Crystal & Symmetry & Theory & Result \\
\hline
cubic Zr3Ni6Ga2 & Im-3m & r²SCAN & interband part of Im ε(ω) at a photon energy of 3 eV 12; interband part of Im ε(ω) at a photon energy of 5 eV 7.7 \\
tetragonal YMgRh2 & P4/mmm & r²SCAN & interband part of Im ε(ω) at a photon energy of 0.5 eV 32; interband part of Im ε(ω) at a photon energy of 0.75 eV 26; interband part of Im ε(ω) at a photon energy of 1 eV 21; interband part of Im ε(ω) at a photon energy of 1.25 eV 24; interband part of Im ε(ω) at a photon energy of 1.5 eV 27; interband part of Im ε(ω) at a photon energy of 2 eV 18 \\